{"formula": "4H-silicon carbide", "case": "complex of a substitutional Sc impurity at the Si site and a substitutional vanadium impurity at the Si site, on the quasi-cubic site of Si and the quasi-cubic site of Si, net spin 1 μB at charge +1 and 0 μB at charge 0, in a metastable form at charge 0", "xc": "HISS", "remark": "such barriers missed their lab check, and real ones can be far lower", "classical capture barrier from the configuration-coordinate curves (hole capture at charge 0) [eV]": 0.02, "Marcus capture barrier (hole capture at charge 0) [eV]": 0.02}
{"formula": "alpha-aluminum oxide", "case": "complex of a substitutional La impurity at the Al site and an O vacancy (La_Al–V_O), net spin 1 μB at charge +1 and 0 μB at charge 0", "xc": "DFT-r2SCAN", "remark": "such barriers missed their lab check, and real ones can be far lower", "classical capture barrier from the configuration-coordinate curves (electron capture at charge +1) [eV]": 0.63, "Marcus capture barrier (electron capture at charge +1) [eV]": 0.54, "classical capture barrier from the configuration-coordinate curves (hole capture at charge 0) [eV]": 1.27, "Marcus capture barrier (hole capture at charge 0) [eV]": 1.23}
{"formula": "monoclinic HfO2", "sg": "P21/c", "case": "Al on Hf's site next to Al on Hf's site, net spin 0 μB at charge 0 and 1 μB at charge -1, in a metastable form at charge -1", "xc": "HISS", "remark": "a lower electronic state was found; one charge is never the lowest (negative U); one vibration describes it poorly; from an extrapolated curve; such barriers missed their lab check, and real ones can be far lower", "classical capture barrier from the configuration-coordinate curves (electron capture at charge 0) [eV]": 0.10, "Marcus capture barrier (electron capture at charge 0) [eV]": 0.04}
{"formula": "HfZrO4 (HZO)", "sg": "Pc, no. 7", "case": "substitutional Ti impurity at the Hf site (Ti_Hf), net spin 1 μB at charge -1 and 2 μB at charge -2", "xc": "DFT-HSE06", "remark": "such barriers missed their lab check, and real ones can be far lower", "classical capture barrier from the configuration-coordinate curves (electron capture at charge -1) [eV]": 0.03, "Marcus capture barrier (electron capture at charge -1) [eV]": 0.04}
{"formula": "bixbyite In2O3", "sg": "Ia-3", "case": "Ag on In's site, on the In site with 6 O neighbours at a mean 2.19 Å, net spin 1 μB at charge +1 and 0 μB at charge 0, in a metastable form at charge +1", "xc": "DD-r²SCAN", "remark": "such barriers missed their lab check, and real ones can be far lower", "classical capture barrier from the configuration-coordinate curves (electron capture at charge +1) [eV]": 0.61, "Marcus capture barrier (electron capture at charge +1) [eV]": 0.91}
{"formula": "zinc-blende GaAs", "sg": "F-43m", "case": "interstitial W, net spin 1 μB at charge +1 and 0 μB at charge 0", "xc": "DFT-r2SCAN", "remark": "from an extrapolated curve; such barriers missed their lab check, and real ones can be far lower", "classical capture barrier from the configuration-coordinate curves (hole capture at charge 0) [eV]": 0.61}
{"formula": "Si (silicon)", "case": "complex of Ge on a lattice site and Pt on a lattice site (Ge_Si–Pt_Si), net spin 0 μB at charge +2 and 1 μB at charge +1", "xc": "DD-r²SCAN", "remark": "the pair isn't bound at some charges; the carrier changes its orbital on the way; from an extrapolated curve; such barriers missed their lab check, and real ones can be far lower", "classical capture barrier from the configuration-coordinate curves (electron capture at charge +2) [eV]": 1.81}
{"formula": "A-lanthana", "case": "substitutional Ni impurity at the La site (Ni_La), net spin 1 μB at charge -2 and 0 μB at charge -3", "xc": "DFT-r2SCAN", "remark": "it has rearranged away from the named sites; the carrier changes its orbital on the way; the host also self-traps holes; from an extrapolated curve; such barriers missed their lab check, and real ones can be far lower", "classical capture barrier from the configuration-coordinate curves (hole capture at charge -3) [eV]": 1.04}